A substitutional N impurity at the O site (N_O) in cuprite Cu2O (net spin moment: 1 μB for charge 0, 0 μB for charge -1) was studied in HISS (remark: the carrier changes its orbital on the way; from an extrapolated curve; such barriers missed their lab check, and real ones can be far lower), where its classical barrier to hole trapping by the defect in charge state -1, from configuration-coordinate curves equals 1.49 eV.
Within r2SCAN + T-matrix, a substitutional Pt impurity at the C site (Pt_C) in 4H-SiC (4H structure, k site of the C sublattice, charge-neutral defect) (remark: not checked against measurements) is found to have a lowest resonant phonon-scattering frequency, sharp or broad, from the scattering phase shifts of 3.2 THz.
Within RPBE + harmonic transition-state theory on rescaled r2SCAN geometries and vibrations, diffusion of interstitial Ar in Ta2N (P-31m) (fastest in-plane direction within (001), 1 bar Ar, dilute limit, no compound formation) (remark: not checked against measurements; the lowest interstitial has a host atom off its site, which may take a high barrier to reach; in the undisturbed crystal it would dissolve less, bind to vacancies more strongly and perhaps move faster; the small cell strains the saddle, raising its energy) is found to have a log10 permeability in atoms/(m·s) at 100 °C of -160.7, a log10 permeability in atoms/(m·s) at 400 °C of -82.6 and a log10 permeability in atoms/(m·s) at 800 °C of -46.3.
the reaction Ru(EtCp)(dmpd)* → Ru(CH3C(CH2)CHC(CH2)CH2)(EtCp)* + H* on Ru(10-15) precovered with 1.2 dmpd per nm² (1.69 nm² cell, dmpd: 2,4-dimethylpentadienyl) was studied in harmonic transition-state theory on r2SCAN+rVV10//rev-vdW-DF2 (remark: the same calculation in rev-vdW-DF2 missed its lab check on clean surfaces' barriers; may be too fast, as any rise to the separated fragments isn't counted), where its decadic logarithm of the forward rate coefficient in s⁻¹ at 200 °C equals 7.6, its decadic logarithm of the forward rate coefficient in s⁻¹ at 300 °C equals 8.5 and its decadic logarithm of the forward rate coefficient in s⁻¹ at 400 °C equals 9.1.
Within transition-state theory with Eckart tunneling on PBE0-D3(BJ)//ωB97X-D3(BJ), the gas-phase silylation Ir(acac)3 + SiH4 → Ir(SiH3)(acac)2 + Hacac (Hacac: acetylacetone (enol), acac: acetylacetonate) (remark: not checked against measurements; part of the path wasn't followed, so the barrier may be higher) is found to have a log₁₀ of the second-order rate constant (cm³ molecule⁻¹ s⁻¹) in the infinite-pressure limit at 100 °C of -22.7, a log₁₀ of the second-order rate constant (cm³ molecule⁻¹ s⁻¹) in the infinite-pressure limit at 200 °C of -20.6, a log₁₀ of the second-order rate constant (cm³ molecule⁻¹ s⁻¹) in the infinite-pressure limit at 300 °C of -19.1 and a log₁₀ of the second-order rate constant (cm³ molecule⁻¹ s⁻¹) in the infinite-pressure limit at 400 °C of -18.1.
the scission by HF(aq) with HCl(aq) of the Si–N bond in the Si(NHSiH3)(NH2)2-NHSiH3 cluster model of SiN_x (3 additional explicit water molecules, 1 M preassociated etchant, alternative associative pathway, not the lowest path found) was studied in PBE0-D3(BJ)/SMD//B3LYP-D4 (remark: this method missed its lab check; ωB97M-V's Si-N barriers are far below those from measured etch rates), where its Gibbs free energy of activation ΔG‡ at 25 °C for the greatest climb from the reactants or any previously reached minimum equals 36.7 kJ mol⁻¹.
An O atom (bonded to 2 In and 1 Zn; 2.87 Å from the defect) at an O vacancy holding one H (charge +1; as H on metal; the missing O was bonded to 2 In and 1 Ga; nearest metals Ga at 1.8 Å, In at 2.5 Å, In at 2.5 Å, Zn at 3.2 Å and In at 3.6 Å) in non-crystalline In–Ga–Zn oxide with [In]:[Ga]:[Zn] = 5:1:6 was studied in r2SCAN meta-GGA (remark: such values missed their lab check; a learned potential made the glass), where its ¹⁷O NMR quadrupolar coupling parameter C_Q equals 4.64 MHz and its EFG asymmetry parameter η equals 0.73.
An O atom (neighbours Ga at 1.88 Å (which has 3 O), In at 2.10 Å (5 O), In at 2.15 Å (5 O); 3.01 Å from the defect) at an O vacancy with one H 2.3 Å away (charge -1; as H on metal; the missing O was bonded to 1 In and 2 Ga; the metals nearest to the vacant site are Ga at 1.7 Å, In at 1.7 Å, Ga at 2.2 Å, Zn at 3.2 Å and In at 3.2 Å) in non-crystalline In–Ga–Zn oxide with [In]:[Ga]:[Zn] = 2:1:1 was studied in r2SCAN meta-GGA (remark: such values missed their lab check; a learned potential made the glass; it may ionize in a larger cell; metals trap two of the electrons, and in HSE06 such forms are almost never as stable as charge +1), where its ¹⁷O NMR quadrupolar coupling parameter C_Q equals 4.39 MHz and its EFG asymmetry parameter η equals 0.46.
Within DD-PBE0 on HSE06 geometries, Au on Si's site next to Se on Si's site in diamond cubic Si (Fd-3m) (charge +1, spin 1, about C3v symmetry, nucleus: Si with 4 Si at 2.34 to 2.36 Å, 3.86 Å from the atom with the most spin, mean of 6 alike) (remark: the ground state is unsure) is found to have a net spin within the atom's Voronoi cell of 0.043 electrons.
Within rev-vdW-DF2, the reaction MoOCl4* → MoCl4* + O* on Mo/Si-terminated tetragonal MoSi2(110) (remark: it probably has a faster way to split) is found to have a molybdenum-oxygen distance in the activated complex (bond being broken) of 3.10 angstrom, a modulus of the imaginary harmonic frequency of the transition structure on a rigid slab of 102 cm^-1, a net Bader charge of the adsorbate at the transition state of -2.43 e and a ZPE difference between transition state and initial state of -0.02 eV.
Within rev-vdW-DF2, the dissociation of adsorbed CH3CH2OH into adsorbed CH3CHOH and H on CO-precovered Mo(110) (10.7 CO per nm²) (slab cell with a surface area of 1.12 nm²) (remark: this method missed its lab check on clean surfaces' barriers; it binds differently on the clean surface) is found to have a ΔE_a,app (covered − clean), with gas-phase reference states of 0.92 eV.
Within LDA on r2SCAN+rVV10 geometries, a free-standing (-111) film of 6 cation layers cut from monoclinic (P21/c) HfO2 (with 2 H2O taken up on each face, doped with 1 La for Hf and 1 interstitial H per 44 Å² cell, dopants in the outermost cation layer) (remark: not checked against measurements; sensitive to the arrangement of H) is found to have an E_vac offset change vs. undoped film (dopant-side face − far face) of -0.18 eV.
Within DFT (PBEsol), selenium-substituted monoclinic HfO2, space group P21/c, with Se on 1.56% of anion sites (σ = 0, Hf32O63Se supercell) (remark: not checked against measurements) is found to have a shortest pseudocubic lattice parameter of 5.107 angstrom, a middle pseudocubic lattice parameter of 5.218 angstrom and a max(a_pc, b_pc, c_pc) of 5.245 angstrom.
An ordered monolayer of the carboxylic acid C9H18O2 (R-COOH → RCOO* + ½ H2, R = octyl) on bare ZrN(100) (4.77 molecules per nm², 1 per cell) was studied in rev-vdW-DF2 (remark: not checked against measurements), where its ΔE_rxn per molecule (vs uncoated surface + gas, negative if favourable) equals -3.50 eV, its areal reaction energy ΔE/A (uncoated surface and gas as reference, ΔE < 0 favorable) equals -16.7 eV/nm² and its surface work function prior to functionalisation equals 2.73 eV.
Within r2SCAN on HSE06 geometries, a substitutional Sc impurity at the Hf site (Sc_Hf) in ZrHfO4 (Pc) (polar orthorhombic phase, Hf and Zr in alternate (001) planes, charge 0, spin 1/2, about C1 symmetry, nucleus: Hf with 7 O at 2.03 to 2.25 Å, 2.25 Å from the atom with the most spin) (remark: a lower, rearranged state exists) is found to have a net spin within the atom's Voronoi cell of -0.012 electrons.
Within HSE06 + one-dimensional multiphonon theory, Ni on La's site in hexagonal La2O3 (P-3m1) (net spin 2 μB at charge -1 and 1 μB at charge -2, in a metastable form at charge -2) (remark: it has rearranged away from the named sites; one vibration describes it poorly; such values missed their lab check badly, and real capture can be far faster) is found to have an electron-capture cross section of the -1 charge state at 300 K, direct multiphonon process of 4.2e-15 cm², an electron-capture cross section of the -1 charge state at 150 K, direct multiphonon process of 2.1e-15 cm², an electron-capture cross section of the -1 charge state at 450 K, direct multiphonon process of 5.1e-15 cm², an electron capture coefficient C_n at 300 K by direct multiphonon capture, initial charge state -1 of 4.8e-08 cm³/s and a thermal activation energy of σ_n near 300 K, electron capture at q = -1 of 0.02 eV.
The Mn–S complex (Mn_Ga–S_N) in α-GaN (charge 0, spin 5/2, about Cs symmetry, nucleus: Ga with 4 N at 1.91 to 1.97 Å, 3.3 Å from the atom with the most spin) was studied in r2SCAN on HSE06 geometries (remark: the isotropic part lacks core polarization; in a test radical the isotropic part was over 25% off the all-electron value), where its isotropic hf interaction constant a of ⁶⁹Ga equals 11.4 MHz and its b(⁶⁹Ga) (axial hf term, A∥ = a + 2b) equals 0.80 MHz.
the N_O defect near the interface of SiO2 with the polar faces of GaN (2.6 Å into the amorphous SiO2 from interface 2, the N face, (000-1), of GaN against SiO2, at a site bonded to 2 Si, Fermi level at the VBM of GaN, against N2 molecules and O2 molecules) was studied in HISS (remark: one site in one model; includes a wider rearrangement of the stack; not converged with the cell's size; not checked against measurements), where its defect formation energy in charge state +2 equals 2.63 eV.
a single Ta atom adsorbed on the Al(111) surface at a biaxial tensile strain of 1.5% was studied in transition-state theory on PBEsol with r2SCAN+rVV10's prefactor (remark: not checked against measurements; the adatom is metastable, as it's lower once it enters or rearranges the surface; the prefactor is assumed, and may be tenfold off; only a scale, as the barrier is under 3 kT), where its per-path rate constant for adatom exchange with a surface atom at 250 °C equals 1.7e+11 s⁻¹ and its per-path rate constant for adatom exchange with a surface atom at 400 °C equals 3e+11 s⁻¹.
Within r2SCAN meta-GGA, polar orthorhombic (Pca21) HfO2 with Er on 6.25% of the cation sites and compensating vacancies on 1.56% of the O sites ((001) film at +2% biaxial strain, one quasi-random Hf30Er2O63 cell, uniform polarization reversal with oxygen crossing the cation planes, through Pbcm) (remark: the same calculation in r2SCAN+rVV10 missed its lab check; real films switch at far lower fields) is found to have an E_c,int from the path's maximum slope, forward direction of 18.8 MV/cm and an intrinsic coercive field for backward switching, from the steepest slope of the energy path of 18.4 MV/cm.
a wurtzite ZnO(0001) film sandwiched between C-terminated TaC(111) electrodes under short-circuit conditions (thickness 8 cation planes, B1-TaC strained in plane to the ferroelectric, atomically sharp interfaces, monodomain) was studied in RPBE on r2SCAN+rVV10 geometries (remark: not checked against measurements; carriers spilled into the film in r2SCAN+rVV10, so barriers and fields reflect a pinned band edge, not the interface), where its E_⊥ in the film (normal to the film plane, negative if opposing P) equals 9.0 MV/cm.
a 3-atom Fe cluster on monolayer MoTe2 (lowest flat-lying form) was studied in r2SCAN+rVV10 (remark: the flat form isn't level), where its minimum Fe-Fe interatomic distance in the cluster equals 2.25 angstrom, its min. distance to a surface tellurium atom equals 2.50 angstrom, its Q_Bader of the cluster equals 0.59 e, its Hirshfeld-partitioned net spin moment on the supported cluster equals 8.7 μB and its cluster–substrate binding energy excluding the relaxation of the detached cluster (positive = bound) equals 2.38 eV.
Within RPBE on r2SCAN+rVV10 geometries, the short-circuited V/KNbO3/V heterostructure (tetragonal P4mm film, all layers (001)-oriented) (17 cation planes thick, ending in KO, bcc V strained to fit the film, started as one domain, polarity named as it started) (remark: the same calculation in HSE06 missed its lab check; the electrode is strained by up to 5.8%; the film split into two opposed domains, so its polarization and field are only means; sensitive to the k-mesh; carriers spilled into the film in r2SCAN+rVV10, so barriers and fields reflect a pinned band edge, not the interface; rough, as the potential in the film isn't linear) is found to have an n-type SBH (polarization away from the interface) of -0.47 eV, an n-type Schottky barrier with polarisation pointing towards the interface of -0.48 eV, a hole Schottky barrier height with polarization pointing away from the interface of 2.08 eV and a Schottky barrier for holes Φ_Bp (P toward the contact) of 2.09 eV.
CH3CHCH2N(CH3)CH3(ads) on the mixed Ni–Si termination of NiSi(010) (unit cell edges b < a < c) was studied in r2SCAN+rVV10//rev-vdW-DF2 (remark: the same calculation in rev-vdW-DF2 missed its lab check), where its formation energy taking CH4(g), NH3(g) and H2(g) as reference states equals 2.54 eV.
Within LAK ΔSCF on r2SCAN geometries, an added Ti atom (bonded to 5 O at 1.88 to 2.17 Å and 1 N at 2.05 Å; 2.1 Å into the amorphous HfO2 from the electrode's outer plane) at Ti on Hf's site (2.1 Å into the amorphous HfO2 from the electrode's outer plane) in a stack of amorphous HfO2 film with TiN(001) top and bottom electrodes (remark: atoms' shifts narrowly missed their lab check; one small model of the interface; the stack has a lower, rebuilt form; a final state screened by an electron from the metal, up to 1 eV under the poorly screened one) is found to have a Ti 2p3/2 XPS peak position in binding energy (E_F = 0, calibrated to one measured peak) of 455.76 eV and a Ti 2p core-level shift (CLS) referenced to the mean binding energy within the electrode in the absence of the defect of 0.71 eV.
cubic (B1) Al0.75Sc0.25N with 4.17% cation-site Hf and 4.17% anion-site C substitution (no applied stress, one SQS realization with cell contents Al34Sc12Hf2C2N46) was studied in r2SCAN meta-GGA (remark: not checked against measurements), where its lattice constant a equals 4.213 angstrom.
The F–H complex (F_O–H_i) in α-Al2O3 (R-3c) (total magnetic moment 0 μB for q = +2 and 1 μB for q = +1, metastable configuration at q = +2) was studied in HSE06 hybrid DFT (remark: one charge is never the lowest (negative U); the pair isn't bound at some charges; from an extrapolated curve; such values missed their lab check), where its E(q = +1, R_eq of q = +2) − E(q = +1, R_eq of q = +1) equals 4.41 eV.
sodium in place of an palladium atom in amorphous Pd80Si20 (mean across local environments, one per site) was studied in RPBE on r2SCAN geometries (remark: not checked against measurements; a learned potential made the glass), where its E_sub with μ_Na and μ_Pd set to the bulk elements equals 0.65 eV.
A substitutional Li impurity at the Be site (Li_Be) in bromellite (BeO) (charge -1, atom: Be with 4 O at 1.58 to 1.67 Å, 2.7 Å from the defect) was studied in PBEsol ΔSCF on r2SCAN geometries (remark: such values missed their lab check, which had only other elements), where its Be 1s core-level shift relative to the perfect crystal equals -0.80 eV.
Within r2SCAN+rVV10//rev-vdW-DF2, the step in which adsorbed CH2C(O)O and adsorbed O react to give adsorbed CHC(O)O and adsorbed OH on Rh(100) (remark: the same calculation in rev-vdW-DF2 missed its lab check) is found to have an E_TS − E_IS, with the reactants adsorbed separately as the initial state of 1.41 eV.
Within LAK ΔSCF on r2SCAN geometries, a Ga atom (neighbours O at 1.85, 1.89 and 1.94 Å; H at 1.58 Å; nearest metal In at 3.22 Å; 1.58 Å from the defect) at an O vacancy holding one H (charge +1; as H on metal; the missing O was bonded to 1 In and 2 Ga; nearest metals Ga at 1.9 Å, Ga at 2.5 Å, In at 2.6 Å, In at 2.9 Å and Ga at 3.6 Å) in amorphous indium gallium oxide with an atomic In:Ga ratio of 2:1 (remark: not checked against measurements; a learned potential made the glass; without the cell's charged background, about 0.2 eV higher per unit of positive charge) is found to have a ΔBE(Ga 2p) relative to the Ga mean in the defect-free film of 0.15 eV.
Ia-3 In2O3 containing 1.9×10²¹ Se atoms/cm³ in place of 6.25% of the In atoms (periodic supercell, dopant charge state q = 0, site next to 6 O, undoped r2SCAN cell parameters, site point group 1, SOC not included) was studied in TASK on r2SCAN geometries (remark: not checked against measurements; another form is close in energy, and other methods may prefer it), where its change in energy on doping of the lowest level arising from the conduction band edge splitting equals -2.269 eV, its spectral weight of the lowest level of the split conduction band edge equals 13 %, its shift with doping of the next-to-lowest level of the split conduction band minimum (CBM) equals 0.184 eV and its unfolding weight of the second CBM sublevel in order of increasing energy equals 76 %.